{"formula": "clean surface of InGaZnO₄ in the amorphous phase", "case": "surface Ga atom (bonded to 3 O, and to C of the adsorbate; 0.8 Å below the adsorbate-free surface's top heavy atom) beside the adsorbed product of the step AlMe2* → AlMe* + Me* (earlier: AlMe3 monomer dissociates at its bond to Me), at a coverage of 0.86/nm²", "xc": "r²SCAN+rVV10", "remark": "one small patch, and a learned potential made the glass; the product may have lower forms", "length of the shortest gallium–oxygen bond [angstrom]": 1.88, "longest Ga–O bond length [angstrom]": 1.94, "bond length between surface Ga and adsorbate C [angstrom]": 1.93}